Calculated properties

formula, space group, case, functional, remark, result, experiment
YAuZn11, C2/m, -, linear response in r2SCAN, -, r2SCAN electron-phonon coupling strength 0.45, -
Na₂Tl₃Bi, C2/m, -, r2SCAN+rVV10, -, density ρ 8.57 g/cm³; energy relative to competing phases 35 meV atom⁻¹; cohesive energy per atom 2.19 eV atom⁻¹; density of states at the Fermi energy 0.29 per eV per atom, -
Ba₆Y₂Fe₄O₁₅, P2/c, -, Boltzmann equation in r2SCAN+U, without scattering by spins, Tr(κ_ph)/3 at 300 K from the phonon Boltzmann equation at the r2SCAN+U level 1.43 W/(m K), -
Co(IO3)2, P21, -, r2SCAN+U, -, ΔE_f -0.64 eV atom⁻¹, Co(IO3)2 (phase not stated): formation enthalpy -520.2 kJ/mol (298.15 K)
Li₄Ca₂MgGe₂N₆, C2/m, -, hybrid DFT (HSE06), -, calculated lowest direct bandgap 4.16 eV, -
RaSrDy₄O₈, Pmc2₁, -, PBE0, 4f levels left out, calculated lowest direct bandgap 5.77 eV; calculated band-gap energy (incl. SOC) 5.72 eV, -
CdTa2O6, Pbcn, "temperature: 300, mass of: Cd, mass: 65.4", "Boltzmann equation in the hybrid HSE06, with Cd's mass set to 65.4", -, "off-diagonal share of the phonon thermal conductivity at 300 K in an HSE06 BTE calculation with the mass of one atomic species changed 16.24 %; HSE06-BTE ratio of four-phonon to total scattering for heat-conducting modes at T = 300 K, with the mass of one atomic species altered 6.8 %; MFP above which phonons carry half of the heat at 300 K (HSE06 Boltzmann transport, mass of one element altered) 26.5 nm; a-axis lattice thermal conductivity at 300 K (BTE, HSE06, atomic mass of one element modified) 3.63 W/(m K); κ_L along b at 300 K (BTE, HSE06, one element's mass modified) 3.19 W/(m K); lattice thermal conductivity along the c axis at 300 K (BTE, HSE06) with the atomic mass of one element altered 4.72 W/(m K)", -
gallium nitride, -, -, HISS, -, band gap calculated with HISS 4.05 eV; calculated HISS minimum direct gap minus fundamental gap 0.00 eV, "band gap 3.39 eV (2H, 300 K)"
SbTeSe₄, P2/m, -, "Ziman's formula (on r2SCAN's electron-phonon coupling, with PBEsol's spin-orbit correction)", -, "phonon-limited TCR at 300 K (r2SCAN, including any SOC correction) 0.341 % per K", -
Mn₃Co₃Ga₂, R3m, -, DFT (r2SCAN), -, magnetic moment per atom 0.77 Bohr magnetons per atom, -
B8 barium oxide (10-10), -, -, DFT (r2SCAN), -, surface energy per unit area 0.70 J/m^2, -
Zn3Al2, R-3m, (01-15) surface, DFT (r2SCAN), -, workfunction 4.11 eV, -